Calculated properties

ferroelectric orthorhombic hafnium(IV) oxide, defect pair of a tantalum dopant on a hafnium site and a strontium dopant on a hafnium site (Ta_Hf–Sr_Hf), charge -2, spin 1/2, about C1 symmetry, nucleus: Hf with 7 O at 2.03 to 2.25 Å, 3.37 Å from the atom with the most spin | DD-PBE0 on HSE06 geometries (remark: hardly checked against measurements for such a metal; the electron may be partly the host's own; the isotropic part lacks core polarization) | isotropic ¹⁷⁷Hf hyperfine coupling a: 8.40 MHz | axial ¹⁷⁷Hf hyperfine coupling b (A∥ = a + 2b): -0.30 MHz